DFT results

HSE run on tetragonal Sc₂MnCdC in P4/mmm (remark: not the ground state; doubtful: it includes the strain energy of another functional's geometry) finished: enthalpy of formation = -0.06 eV atom⁻¹
PBEsol+SOC run on tetragonal FePt₃ in I4/mmm finished: magnetic moment = 0.93 μ_B/atom; vs observed: FePt3 (disordered fcc, Fm-3m): saturation moment per atom = 1 μB (disordered by cold working, low temperature)
evGW0@PBEsol run on Ga2Hf2O7 in C2/m finished: calculated smallest valence-to-conduction band gap at the same k-point = 4.665 eV
PBEsol+DMFT run on trigonal BaIrRhO₆ in P312, at 4 GPa finished: largest persistent d-electron local moment in the paramagnet = 0.000 μB, largest instantaneous d-shell magnetic moment = 1.280 μB, quasiparticle mass enhancement = 1.014
PET-OMat-S (machine-learned potential) run on orthorhombic LaMn₂SiN in Cmcm finished: V/N = 14.7 Å³/atom
HSE run on zircon-type lutetium orthovanadate, -3% biaxial strain in the (001) plane finished: calculated smallest valence-to-conduction band gap at the same k-point = 4.533 eV, harmonic mean of the directional hole effective masses = 3.882 m_0, E_strained − E_unstrained = 21.30 meV/atom, mean in-plane normal stress in the tension-positive convention = -9.218 GPa; vs observed: unstrained LuVO4 (I41/amd): band gap = 3.8 eV (single crystal)
DD-PBE0+SOC run on rhombohedral RbK₂Cu₃Bi₂ in R3̄m finished: calculated bandgap energy = 1.57 eV
GGA-PBEsol run on trigonal Hf₁₀Si₆C in P3̄1m finished: enthalpy of formation = -0.88 eV atom⁻¹
DFT-LDA run on monoclinic MnIr₂ in C2/m (remark: not the ground state; doubtful) finished: enthalpy of formation = -0.15 eV atom⁻¹
SCAN+rVV10 run on tetragonal SnPb₄S₂Te₃ in I4mm, -0.8% biaxial strain in the (001) plane finished: calculated smallest valence-to-conduction band gap at the same k-point = 0.197 eV
GGA-PBEsol run on monoclinic SnHg₅SeTe₅ in Pm finished: V/N = 27.0 Å³/atom
r²SCAN run on Cu3Co4Ni5 in Pmm2, at 10 GPa finished: lattice parameter a = 3.388 Å, lattice constant b = 3.518 Å, c lattice constant = 10.50 Å, density = 9.549 g/cm³, mean nearest-neighbour (NN) spacing = 2.425 Å, shortest Co–neighbor distance in the first coordination shell = 2.407 Å
HISS run on rhombohedral CrBiS₂ in R3̄m finished: magnetic moment = 0.00 μ_B/atom
HSE run on tetragonal ZnMnSi in P4/nmm (remark: not the ground state; doubtful: the cell isn't fully relaxed) finished: calculated bandgap energy = 0.00 eV
DFT-LDA run on tetragonal InAl₄P₂As₃ in I4̄m2 finished: K_0 = 77 GPa
GGA-PBEsol run on CoCu in Pmma, at 20 GPa finished: V/N = 10.0 Å³/atom
r²SCAN run on monoclinic KSbF₄ in C2 finished: Debye temperature (elastic) = 203.2 K
r²SCAN run on trigonal IrAgCu₂Al₄ in P3m1, +1.6% uniaxial strain along [0001] finished: lattice parameter a = 4.183 Å, c lattice constant = 7.969 Å, density = 7.360 g/cm³, mean nearest-neighbour (NN) spacing = 2.539 Å, shortest Cu–neighbor distance in the first coordination shell = 2.504 Å, maximum first-shell bond length around copper = 3.267 Å
PBEsol+U run on rhombohedral Cd₂CrAl₃O₈ in R3̄m finished: maximum local spin moment = 2.961 μB
HSE run on CaNb2S6 in C2/m finished: V/N = 24.3 Å³/atom
r²SCAN run on tetragonal AlSiTaO₆ in P4₂nm finished: harmonic mean of the directional hole effective masses = 1.694 m_0
LAK run on SrSi4O9 in P-6c2 finished: electron effective mass m* = 0.53 m_0
rSCAN run on rhombohedral Mg₂YBiO₆ in R3 finished: V/N = 12.1 Å³/atom
DFT-LDA run on tetragonal Cs₂CuH₄ in I4/mmm finished: near-Fermi-level density of states (DOS, window half-width ≈ 0.2 eV) = 0.560 states/eV per atom
r2SCAN+rVV10 run on SnZnSSe in P3m1, +2% biaxial strain in the (0001) plane finished: out-of-plane strain normal to (0001) = -1.545 %
r²SCAN run on orthorhombic Rb₂CsNbO₄ in Ama2 finished: electron effective mass m* = 0.56 m_0
PET-MAD-S 1.6 (machine-learned potential) run on Pb2HgSn3S6 in C2/m (remark: without LO-TO splitting) finished: ω_max(Γ) = 307 cm⁻¹
GGA-PBEsol run on tetragonal VCuCd₂ in P4/mmm (remark: not the ground state) finished: magnetic moment = 0.49 μ_B/atom
optB88-vdW run on rhombohedral COTe in R3m, -1% uniaxial strain along [11-20] (remark: doubtful) finished: harmonic mean of the directional hole effective masses = 1.457 m_0
GGA-PBEsol run on rhombohedral barium chromate(V) (Ba₃Cr₂O₈) in R3̄m, +1.5% biaxial strain in the (10-10) plane finished: calculated bandgap energy = 0.00 eV
PBEsol+DMFT run on rhombohedral Nb₂ZnAl₃ in R3̄m finished: calculated bandgap energy = 0.00 eV
r²SCAN run on orthorhombic Ag₂Al in Immm finished: V/N = 16.4 Å³/atom